DFT results

HSE06 hybrid DFT gives Y on Al's site next to Y on Al's site in α-Al2O3 (R-3c) (charge -1, spin 1/2, about C1 symmetry, nucleus: O with 4 Al at 1.91 to 2.06 Å, 3.05 Å from the atom with the most spin) an isotropic ¹⁷O hyperfine coupling a of -22.2 MHz, an axial ¹⁷O hyperfine coupling b (A∥ = a + 2b) of -0.75 MHz, a quadrupole coupling eQVzz/h of ¹⁷O of 1.50 MHz, a field-gradient asymmetry η of 0.70, a net spin on the atom (in its Voronoi cell) of 0.019 electrons and a net s spin on the atom (in its PAW sphere) of 0.002 electrons. HSE06 hybrid DFT predicts that a Ti-for-Hf substitution next to an Y-for-Hf substitution in m-HfO2 (charge 0, spin 1/2, about C1 symmetry, nucleus: O with 3 Hf at 2.04 to 2.15 Å, 2.69 Å from the atom with the most spin) (remark: a lower, rearranged state exists) has an isotropic ¹⁷O hyperfine coupling a of -4.73 MHz, an axial ¹⁷O hyperfine coupling b (A∥ = a + 2b) of -5.72 MHz, a quadrupole coupling eQVzz/h of ¹⁷O of -0.59 MHz, a field-gradient asymmetry η of 0.84, a net spin on the atom (in its Voronoi cell) of 0.031 electrons and a net s spin on the atom (in its PAW sphere) of 0.001 electrons. PBEsol on HSE06 geometries gives a La-for-Hf substitution next to a P-for-Si substitution in HfSiO4 (I41/amd, No. 141) (charge +1, spin 1/2, about C2v symmetry, nucleus: O with 1 Si at 1.62 Å, 1 Hf at 2.20 Å and 1 La at 2.29 Å, 2.64 Å from the atom with the most spin, mean of 2 alike) (remark: not a gapped ground state in this method) an isotropic ¹⁷O hyperfine coupling a of -6.73 MHz, an axial ¹⁷O hyperfine coupling b (A∥ = a + 2b) of -12.5 MHz, a quadrupole coupling eQVzz/h of ¹⁷O of 2.65 MHz and a net spin on the atom (in its Voronoi cell) of 0.085 electrons. HSE06 hybrid DFT predicts that Sc on Mg's site next to a vacancy of Mg in MgO (Fm-3m) (charge +1, spin 1, about C2v symmetry, nucleus: O with 6 Mg at 2.07 to 2.13 Å, 2.95 Å from the atom with the most spin, mean of 2 alike) (remark: HSE06, which gave the structure, may spread the hole too far) has an isotropic ¹⁷O hyperfine coupling a of -0.97 MHz, an axial ¹⁷O hyperfine coupling b (A∥ = a + 2b) of -2.48 MHz, a quadrupole coupling eQVzz/h of ¹⁷O of -0.71 MHz, a field-gradient asymmetry η of 0.57, a net spin on the atom (in its Voronoi cell) of 0.027 electrons and a net p spin on the atom (in its PAW sphere) of 0.025 electrons. HSE06 hybrid DFT predicts that a Ta-for-Zr substitution next to the O vacancy in monoclinic ZrO2 (P21/c, No. 14) (charge 0, spin 1/2, on the O site with 4 Zr at a mean 2.21 Å, about C1 symmetry, nucleus: O with 1 Ta at 2.04 Å and 2 Zr at 2.07 to 2.15 Å, 2.04 Å from the atom with the most spin) has an isotropic ¹⁷O hyperfine coupling a of 0.87 MHz, an axial ¹⁷O hyperfine coupling b (A∥ = a + 2b) of -4.65 MHz, a quadrupole coupling eQVzz/h of ¹⁷O of -1.67 MHz, a field-gradient asymmetry η of 0.74, a net spin on the atom (in its Voronoi cell) of 0.052 electrons and a net p spin on the atom (in its PAW sphere) of 0.012 electrons. DD-PBE0 on HSE06 geometries gives an Al-for-Zr substitution next to a F-for-O substitution in ordered Hf0.5Zr0.5O2 (Pc, No. 7) (polar orthorhombic phase, Hf and Zr in alternate (001) planes, charge +1, spin 1/2, on the O site with 2 Hf and 1 Zr at a mean 2.11 Å, about C1 symmetry, nucleus: O with 1 Al at 1.97 Å, 1 Zr at 2.08 Å, 1 Hf at 2.23 Å and 1 O at 2.27 Å, 2.27 Å from the atom with the most spin) (remark: a lower, rearranged state exists) an isotropic ¹⁷O hyperfine coupling a of -50.8 MHz, an axial ¹⁷O hyperfine coupling b (A∥ = a + 2b) of -43.4 MHz, a quadrupole coupling eQVzz/h of ¹⁷O of -3.38 MHz and a net spin on the atom (in its Voronoi cell) of 0.264 electrons. PBEsol on HSE06 geometries gives a S-for-O substitution next to a Zr-for-Si substitution in alpha-quartz SiO2 (P3221, No. 154) (charge +3, spin 1/2, about C1 symmetry, nucleus: O with 1 Si at 1.66 Å and 1 Zr at 1.88 Å, 2.92 Å from the atom with the most spin) an isotropic ¹⁷O hyperfine coupling a of -6.65 MHz, an axial ¹⁷O hyperfine coupling b (A∥ = a + 2b) of -2.72 MHz, a quadrupole coupling eQVzz/h of ¹⁷O of -2.48 MHz and a net spin on the atom (in its Voronoi cell) of 0.024 electrons. PBEsol on HSE06 geometries gives a Hg-for-Ga substitution in beta-Ga2O3 (charge +1, spin 1, on the Ga site with 6 O at a mean 2.00 Å, about Cs symmetry, nucleus: O with 2 Ga at 1.83 Å and 1 Hg at 2.09 Å, 2.09 Å from the atom with the most spin) an isotropic ¹⁷O hyperfine coupling a of -29.8 MHz, an axial ¹⁷O hyperfine coupling b (A∥ = a + 2b) of -13.1 MHz, a quadrupole coupling eQVzz/h of ¹⁷O of 8.43 MHz and a net spin on the atom (in its Voronoi cell) of 0.161 electrons.